C10H6Cl2AgI4N2 (P-1, triclinic) was studied in vdW-DF2 (remark: doubtful: it includes the strain energy of another functional's geometry), where its enthalpy of formation equals -0.10 eV/atom.
FePt5 (C2/m) (-1% biaxial strain in the (100) plane) was studied in MEAM (force field), where its strain energy equals 2.356 meV atom⁻¹ and its average in-plane stress (σxx + σyy)/2 (tensile > 0) equals -2.664 GPa.
Within r2SCAN, CGaV2 (P63/mmc, hexagonal) ((10-10)-plane biaxial strain: -2.4%) is found to have a calculated energy band gap of 0.00 eV.
Within r2SCAN+rVV10, Ge2Ni2PtW (P4mm, tetragonal) is found to have a calculated energy band gap of 0.00 eV.
Cu3MnZn4 (P4/mmm, tetragonal) ((100)-plane biaxial strain: -1.5%) was studied in MS1, where its net magnetization equals 0.34 μ_B/atom.
Ag2ZnS2 (P21/c) was studied in PBEsol, where its B0 equals 76 GPa.
Within r2SCAN, YScZr6Cu4 (I4mm) is found to have a lattice constant a of 4.569 Å, a unit-cell parameter c of 22.86 Å, a volumetric mass density of 6.510 g/cm3 and an average nearest-neighbor distance of 2.858 Å.
InPd (Pm-3m, cubic) was studied in HSEsol, where its cell volume per atom equals 16.9 Å³ per atom.
Within MACE-MPA-0 (machine-learned potential), MgCo2Ge (P4/mmm) is found to have an elastic tensor component C44 of 90.55 GPa, a Poisson's ratio (Voigt–Reuss–Hill average) of 0.279, a speed of sound (longitudinal, polycrystalline) of 5.776 km/s, a polycrystalline transverse sound velocity of 3.197 km/s and a θD^el of 458.2 K.
Within r2SCAN, SrMg6Zn4 (P-6m2) is found to have a B0 of 45 GPa.
Within TPSSh, CdCu2GeSe3Te (Cm, monoclinic) is found to have a calculated energy band gap of 0.49 eV.
Within HSE06, VAlO3 (P63/mmc) (spins up-down-up-down) (remark: doubtful) is found to have a calculated energy band gap of 3.04 eV.
CoFe4Pt3 (P4/mmm, tetragonal) (cell parameters taken from Fe4CoNi3) was studied in HSE06, where its net magnetization equals 1.92 μ_B/atom.
Ga3P2As (Immm) (on the lattice of In3P2As) was studied in mBEEF, where its N(E) within ~0.2 eV of EF equals 0.609 states/eV per atom.
Within PBEsol, Fe2Ni3Pt (P4/mmm, tetragonal) is found to have a cell volume per atom of 11.6 Å³ per atom.
Within PBEsol, AgCaGe (P63/mmc, hexagonal) is found to have a B0 of 61 GPa.